Simulation summary

crystal & case & theory & remark & result \\
\hline
amorphous oxide with a metal composition of In:Ga:Zn = 2:1:1 & In atom (bonded to 6 O; 3.95 Å from the defect) at an O vacancy (charge 0; the missing O was bonded to 2 Ga and 1 Zn; nearest metals Zn at 1.5 Å, Ga at 1.6 Å, Ga at 2.3 Å, Ga at 2.5 Å and Ga at 3.4 Å) & LAK on r2SCAN geometries & such values missed their lab check, which had only other elements; a learned potential made the glass & quadrupole coupling C_Q of ¹¹⁵In 298 MHz \\
neutral C atom interacting with a neutral Zn atom in vacuum & lowest electronic state found, relative to the separate atoms & scalar-relativistic MP2 & not checked against measurements & interaction energy (0.125 Å apart) 8705.5 eV; interaction energy (0.15 Å apart) 6294.7 eV; interaction energy (0.2 Å apart) 3566.1 eV; interaction energy (0.25 Å apart) 2201.5 eV; interaction energy (0.3 Å apart) 1461.0 eV; interaction energy (0.35 Å apart) 1023.4 eV \\
Br substituting for one Ir atom at a depth of 0.6 Å in Si-terminated IrSi(011) & axes b < a < c, Br relaxes off the site & r2SCAN+rVV10 on rescaled rev-vdW-DF2 geometries & the same calculation in rev-vdW-DF2 missed its lab check on pure metals; metastable, as the impurity lies lower away from the site & substitution energy (Br taken from gaseous HBr minus ½ H2, Ir returned to solid Ir) 0.17 eV \\
neutral Ga atom interacting with a neutral Ge atom in vacuum & lowest electronic state found, relative to the separate atoms & scalar-relativistic CCSD(T) & not checked against measurements & interaction energy (1.3 Å apart) 25.17 eV; interaction energy (1.4 Å apart) 15.87 eV; interaction energy (1.5 Å apart) 9.723 eV; interaction energy (1.6 Å apart) 5.653 eV; interaction energy (1.8 Å apart) 1.172 eV; interaction energy (2 Å apart) -0.955 eV \\